Hg2Zn3Se5 [P21, No. 4]
functional: HSE
calculated smallest direct gap: 1.32 eV

InSi8P [R3m, No. 160]
functional: HSE
calculated smallest direct gap: 1.76 eV
density ρ: 2.91 g/cm^3
formation energy ΔE_cp relative to the most competing phases: 37 meV atom⁻¹

IrPS [Pmn21, No. 31]
functional: HSE
calculated smallest direct gap: 2.91 eV

CsPaO3 [Pm-3m, No. 221]
functional: HSE
calculated smallest direct gap: 4.95 eV
density ρ: 7.97 g/cm^3
formation energy ΔE_cp relative to the most competing phases: 35 meV atom⁻¹